Calculated properties

We ran HSE06 ΔSCF on r2SCAN+rVV10 geometries on an In atom (in C2H6In; bonded to 2 C, and to Br of the surface) of reacted InMe3 (split into C2H6BrIn (with Br from the slab, with no bond to the surface) and CH3 (on Si)) on Si(100)-(2×1), with one Br on each dimer atom (coverage 0.85 per nm²) (remark: not checked against measurements; other products may be lower) and found that its core-level In 3d5/2 binding-energy shift (relative to In bonded to 3 C in gaseous InMe3) is -0.59 eV.
When an O atom (bonded to 3 Ga; 3.72 Å from the defect) at interstitial H (charge +1; as a hydroxyl; nearest metals Ga at 2.4 Å, Ga at 2.6 Å, In at 2.7 Å, Ga at 2.8 Å and Ga at 3.0 Å) in amorphous In-Ga-Zn oxide (In:Ga:Zn = 2:3:1) is calculated with r²SCAN (remark: such values missed their lab check; a learned potential made the glass), the quadrupole coupling C_Q of ¹⁷O is 5.50 MHz and the field-gradient asymmetry η is 0.30.
We ran rev-vdW-DF2 on SiH2Cl adsorbed on the I-precovered Si-terminated C54-TiSi2(111) surface (5.9 I/nm²) (1.36 nm² surface supercell) (remark: the layer has a lower arrangement that the search missed) and found that its shortest bond from adsorbate Si to surface Si is 2.40 Å, its longest Si-H bond length within the adsorbate is 1.50 Å and its Si-Cl bond length within the adsorbate is 2.08 Å.
We ran HSE06 on the carbon-indium pair (C_O–In_Hf) in monoclinic hafnium dioxide (P21/c) (ground-state configuration in each charge state) (remark: the supercell may bias an open shell's anisotropy; not checked against measurements) and found that its change in formation energy at a hydrostatic volume change of -1.5% (charge 0) is 150 meV, its change in formation energy at a hydrostatic volume change of +1.5% (charge 0) is -131 meV, its change in formation energy at -2% biaxial strain in the (001) plane (charge 0) is 175 meV, its change in formation energy at +2% biaxial strain in the (001) plane (charge 0) is -221 meV, its change in formation energy at -1% strain under uniaxial stress along [100] (charge 0) is 74 meV and its change in formation energy at +1% strain under uniaxial stress along [100] (charge 0) is -78 meV.
We ran RPBE on rescaled PBEsol geometries on the Mn solute atom at the (0001) surface of Ru (ruthenium metal) (P63/mmc) ((01-19) vicinal, no reconstruction, average terrace width 10.5 Å, alternating A/B steps, first-layer Mn_Ru at the base of step B (close-packed, triangular microfacet), 1 Mn/8.1 Å of step) and found that its magnetic moment of Mn is 2.6 μB.
When a tin-for-indium substitution (Sn_In) in ordered In0.25Al0.75As (P-43m) (ordered alloy) is calculated with G0W0@r2SCAN + r2SCAN relaxation energies (remark: not converged with the cell's size; not checked against measurements), the transition level above valence band (+1/0) is 2.12 eV.
When the reaction SiHCl3* → SiCl3* + H* on Si-terminated MnP-type RhSi(011) (axes b < a < c) precovered with 3.8 CH2CHCH2 per nm² (1.58 nm² surface supercell) is calculated with harmonic transition-state theory on r2SCAN+rVV10//rev-vdW-DF2 (remark: the same calculation in rev-vdW-DF2 missed its lab check on clean surfaces' barriers; the layer has a lower arrangement that the search missed; the layer rearranges into a higher form than its reference, and a lower one may exist; any barrier to entering the layer is left out; may be too fast, as any rise to the separated fragments isn't counted; further bonds break past the saddle), the log10 of the reaction probability per collision from the gas (300 °C, if the layer doesn't block it) is -4.7.
We ran harmonic transition-state theory on RPBE//rev-vdW-DF2 on the reaction CH3CH(CH3)OH* → CH3CH(CH3)O* + H* on Mo(110) precovered with 10.7 CO per nm² (1.12 nm² cell) (remark: may be too fast, as any rise to the separated fragments isn't counted; the reactant is unbound in this method, so this means little) and found that its log10 of the forward rate constant in s⁻¹ (200 °C) is -15.3, its log10 of the forward rate constant in s⁻¹ (300 °C) is -10.8 and its log10 of the forward rate constant in s⁻¹ (400 °C) is -7.7.
We ran r2SCAN+rVV10 on layered hexagonal (held flat) AlN with Mg on 8.33% of the cation sites and Sn on 8.33% of the cation sites (stress-free, one quasi-random Al40Mg4Sn4N48 cell) and found that its volume per cation site is 20.49 Å³ and its c/a ratio is 1.271.
We ran r2SCAN+rVV10 on a regular Al-O bond near the interface of Al2O3 on Ge(001) (0.9 Å into the amorphous Al2O3 from interface 1, the upper (001) face of Ge against Al2O3, total charge 0, reaction: Al-O + HF → Al-F + H-O) (remark: one path at one site in one model; the end is hardly a minimum; not checked against measurements) and found that its reaction energy (final less initial state) is 0.97 eV.
We ran r2SCAN on HSE06 geometries on a vanadium-for-tin substitution in rutile stannic oxide (charge 0, spin 1/2, about D2h symmetry, nucleus: O with 3 Sn at 2.05 to 2.06 Å, 3.63 Å from the atom with the most spin, mean of 4 alike) and found that its quadrupole coupling eQVzz/h of ¹⁷O is 6.49 MHz and its net spin on the atom (in its Voronoi cell) is 0.000 electrons.
We ran HISS on a vacant O site near the interface of (001)-oriented monoclinic HfO2 on amorphous SiO2 (5.9 Å into the monoclinic HfO2 from interface 2, total charge +1, reaction: H in the O vacancy → the vacancy + H on a nearby anion) (remark: one path at one site in one model; not checked against measurements) and found that its forward barrier is 3.39 eV.
We ran DD-PBE0 on HSE06 geometries on the hafnium-zinc pair (Hf_In–Zn_In) in bixbyite indium sesquioxide (charge +1, spin 1/2, on the In site with 6 O at a mean 2.19 Å and the In site with 6 O at a mean 2.19 Å, about C1 symmetry, nucleus: Zn with 6 O at 2.06 to 2.31 Å, part of the defect, 2.08 Å from the atom with the most spin) (remark: a lower, rearranged state exists; the isotropic part lacks core polarization) and found that its isotropic ⁶⁷Zn hyperfine coupling a is -54.3 MHz and its axial ⁶⁷Zn hyperfine coupling b (A∥ = a + 2b) is -3.84 MHz.
We ran rev-vdW-DF2 on the reaction cyclo[C(CH2)CHCHCHCH]* → cyclo[C(CH)CHCHCHCH]* + H* on Si-terminated HfSi(210) (axes b < c < a) (remark: not checked against measurements) and found that its reaction energy (each species adsorbed separately) is 0.43 eV.
When the reaction O-La(iPrCp)2* + H2O + H2O → O-La(iPrCp)(OH)* + iPrCpH + H2O (co-reactant's ligand exchange; following O-H* + La(iPrCp)3 → O-La(iPrCp)2* + iPrCpH; the grafted La is bonded to two O and two OH of the surface) on α-cristobalite SiO2(101) surface with 4.9 single silanol groups/nm² (1.63 nm² surface cell) is calculated with r2SCAN+rVV10, the H-O distance at the transition state (a bond that the reaction forms) is 1.51 Å, the H-C distance at the transition state (a bond that the reaction forms) is 1.32 Å, the La-O distance at the transition state (a bond that the reaction forms) is 2.54 Å, the O-H distance at the transition state (a bond that the reaction breaks, shorter of two) is 1.04 Å, the O-H distance at the transition state (a bond that the reaction breaks, longer of two) is 1.38 Å and the La-C distance at the transition state (a bond that the reaction breaks, shortest of 5) is 3.03 Å.
When a wurtzite Al0.67Sc0.33N(0001) film sandwiched between Ru-terminated RuAl(001) electrodes under short-circuit conditions (8 cation planes thick, ordered alloy with zigzag chains of the rarer cation, CsCl-type RuAl strained to fit the film, abrupt single-domain model, polarized from bottom to top, with one N moved from the film's outermost layer into the electrode at the bottom interface, one per 83 Å², neutral cell) is calculated with r2SCAN+rVV10 (remark: not checked against measurements; the electrode is strained by up to 5.5%), the energy to move that N into the electrode is 2.09 eV, the number of electrons that the defect gives the bottom electrode's own atoms (Bader) is -0.51, the number of electrons that the defect gives the top electrode's own atoms (Bader) is 0.40, the Bader charge of the moved N is -1.60 e and the depth of the moved N past the electrode's first metal plane is 3.09 Å.
When Ga on As's site next to Ga on As's site in zinc-blende GaAs (F-43m) (charge +1, spin 1/2, about Cs symmetry, nucleus: As with 4 Ga at 2.44 to 2.47 Å, 4.18 Å from the atom with the most spin, mean of 2 alike) is calculated with HSE06 (remark: the ground state is unsure), the quadrupole coupling eQVzz/h of ⁷⁵As is 18.2 MHz, the field-gradient asymmetry η is 0.16, the net spin on the atom (in its Voronoi cell) is 0.049 electrons, the net s spin on the atom (in its PAW sphere) is 0.001 electrons, the net p spin on the atom (in its PAW sphere) is 0.027 electrons and the net d spin on the atom (in its PAW sphere) is 0.001 electrons.
When the reaction Zn* + 2 F* + CH3OH(g) → ZnF(OCH3)(g) + HF(g) at the added Zn atom (originally bonded to 5 F) on ZnF2(110) surface with one added formula unit of ZnF2 (surface unit cell of 1.65 nm²) is calculated with HSE06-D3(BJ)//r2SCAN+rVV10 (remark: r2SCAN+rVV10 missed its lab check on which materials etch), the overall reaction energy per atom removed is 2.52 eV.
When CH on S's site in free-standing monolayer 1T-ZrS2 is calculated with r2SCAN+rVV10 (remark: such values missed their lab check), the transition level above valence band (+2/+1) is -0.58 eV, the transition level below conduction band (+2/+1) is 2.12 eV, the transition level relative to the vacuum level (+2/+1) is -7.38 eV, the transition level above valence band (+1/-1) is 0.57 eV, the transition level below conduction band (+1/-1) is 0.97 eV and the transition level relative to the vacuum level (+1/-1) is -6.23 eV.
We ran r2SCAN+rVV10 on one cadmium atom on an unsupported 1H-phase MoSe2 monolayer with one selenium vacancy on the upper side (remark: this method missed its lab check) and found that its binding energy (at its deepest site, against the free atom, positive if bound) is 1.00 eV, its energy relative to the free atom (at the transition state for passing through) is 3.89 eV, its energy relative to bulk Cd (at its deepest site) is 0.32 eV, its energy relative to bulk Cd (at the transition state for passing through) is 5.22 eV, its energy relative to an adatom on the pristine sheet (at its deepest site) is -0.76 eV and its energy relative to an adatom on the pristine sheet (at the transition state for passing through) is 4.13 eV.
We ran r2SCAN molecular dynamics on a lattice F atom given an initial recoil energy in AlF3 (aluminum trifluoride) (176-atom α-AlF3 supercell at 0 K, 2-fold Al-coordinated recoil atom, v ∥ [0.86 0.14 -1 0.32], 29° to the nearest bond, b = 0.9 Å for the Al atom 1.6 Å ahead) and found that its greatest kinetic energy of any other atom (after a recoil of 29.7 eV) is 6.3 eV.
We ran PBE0-D3(BJ) on r2SCAN+rVV10 geometries on the reaction Si-O + CH3OH → Si-OCH3 + H-O of one molecule with one Si-O bond in organosilicate glass (SiCOH) with 25% of the bridging O atoms replaced by CH2 (Si32C16O48H32 supercell) (mean from a sample of 3 typical bonds) (remark: barely checked against measurements; the glass is a bond-switching model; probably about 0.2 eV too low, to judge by coupled cluster on molecules; a higher saddle may lie on the way; at some sites a higher saddle may lie on the way) and found that its transition-state energy (relative to the free gas and the empty glass) is 1.85 eV and its activation barrier (from the molecule's lowest state beside the bond) is 2.42 eV.
When an In atom (bonded to 5 O; 3.73 Å from the defect) at an O vacancy holding two H (charge 0; as two H on metals; the missing O was bonded to 2 In and 2 Zn; nearest metals In at 2.0 Å, Zn at 2.0 Å, Zn at 2.2 Å, In at 2.7 Å and Ga at 3.3 Å) in a-InGaZnO4 (cooling rate 3 K/ps) is calculated with r²SCAN (remark: such values missed their lab check, which had only other elements; a learned potential made the glass), the quadrupole coupling C_Q of ¹¹⁵In is -193 MHz and the field-gradient asymmetry η is 0.38.
We ran r2SCAN molecular dynamics on a recoiling Mg atom in MgO (Fm-3m) (bonded to 6 O, 184-atom cell at 0 K, kicked along [-1 0.09 0.76], 37° from pointing at a bonded neighbour, on a line that passes 0.5 Å from the Mg atom 2.9 Å ahead, one trajectory after a recoil of 74 eV) and found that its potential energy over the perfect crystal's (at 33.83 fs) is 33.04 eV.
We ran HSE06 (partly with r2SCAN force constants) + T-matrix and Boltzmann transport on Cu on Ga's site in wurtzite GaN (P63mc) (neutral, 2 unpaired electrons, 1e20 defects/cm³) (remark: the same calculation in r2SCAN missed its lab check; leaves out scattering by the defect's spin or reorientation; rough, as its electronic state depends on the k-points) and found that its mean phonon-defect scattering rate from the force-constant change alone (1 THz) is 0.27 ns⁻¹, its mean phonon-defect scattering rate from the force-constant change alone (1.5 THz) is 1.5 ns⁻¹, its mean phonon-defect scattering rate from the force-constant change alone (2 THz) is 5.7 ns⁻¹, its mean phonon-defect scattering rate from the force-constant change alone (3 THz) is 47 ns⁻¹, its mean phonon-defect scattering rate from the force-constant change alone (4 THz) is 68 ns⁻¹ and its mean phonon-defect scattering rate from the force-constant change alone (6 THz) is 44 ns⁻¹.
We ran r²SCAN on Be_Ta in a-TaB2 (unweighted average over sites) (remark: not checked against measurements; a learned potential made the glass; some hops end in hardly any well; only 2 sites gave a value; sites were chosen for an easy hop of the host's atom) and found that its barrier to hop into a neighbouring Ta vacancy is 0.57 eV.
When a Ga atom (neighbours O at 1.87, 1.88, 1.92, 1.97 and 2.06 Å; nearest metal Ga at 2.87 Å; 2.35 Å from the defect) at interstitial H (charge +1; as a hydroxyl; nearest metals Ga at 2.3 Å, Ga at 2.4 Å, In at 2.8 Å, Ga at 3.0 Å and Ga at 3.0 Å) in amorphous In-Ga oxide (In:Ga = 1:2) is calculated with r²SCAN (remark: such values missed their lab check; a learned potential made the glass), the quadrupole coupling C_Q of ⁷¹Ga is -17.6 MHz and the field-gradient asymmetry η is 0.18.
When B on Al's site next to Li on Al's site in wurtzite AlN (P63mc) (charge 0, spin 1, about C1 symmetry, nucleus: Al with 4 N at 1.87 to 1.91 Å, 4.57 Å from the atom with the most spin) is calculated with r2SCAN on HSE06 geometries, the quadrupole coupling eQVzz/h of ²⁷Al is 4.71 MHz and the net spin on the atom (in its Voronoi cell) is -0.005 electrons.
We ran LAK on r2SCAN geometries on a Zn atom (bonded to 4 O; 2.53 Å from the defect) at interstitial H (charge -1; as a hydroxyl; nearest metals Zn at 2.3 Å, Zn at 2.5 Å, Zn at 2.5 Å, Zn at 2.6 Å and Ga at 2.9 Å) in amorphous indium gallium zinc oxide with an atomic ratio of In:Ga:Zn = 1:1:4 (remark: such values missed their lab check; a learned potential made the glass; it may ionize in a larger cell; metals trap two of the electrons, and in HSE06 such forms are almost never as stable as charge +1; includes a lasting rearrangement of the glass) and found that its quadrupole coupling C_Q of ⁶⁷Zn is 27.0 MHz.
We ran r2SCAN+rVV10 on a free-standing (-111) film of 6 cation layers cut from monoclinic (P21/c) Hf0.5Zr0.5O2 (Hf and Zr in alternate planes, bare, doped with 1 La for Hf and 1 F for O per 44 Å² cell, dopants in the second cation layer) (remark: this method missed its lab check) and found that its segregation energy from the film's middle (negative if favorable) is -0.044 eV per La.
We ran HISS on Ru on In's site in zinc-blende InP (F-43m) (net spin 0 μB at charge +1 and 1 μB at charge 0) (remark: such values missed their lab check) and found that its vertical emission energy if radiative (electron capture at charge +1) is 0.63 eV, its vertical photoionization energy (electron release from charge 0) is 1.11 eV, its vertical emission energy if radiative (hole capture at charge 0) is 0.62 eV and its vertical photoionization energy (hole release from charge +1) is 1.10 eV.
We ran r2SCAN with semicore states on an O atom (bonded to 4 In at 2.10 to 2.25 Å) in amorphous In-Zn mixed oxide with a molar In-to-Zn ratio of 5:1 (pristine, quenched model 7) (remark: such values missed their lab check; a learned potential made the glass) and found that its quadrupole coupling C_Q of ¹⁷O is 0.80 MHz.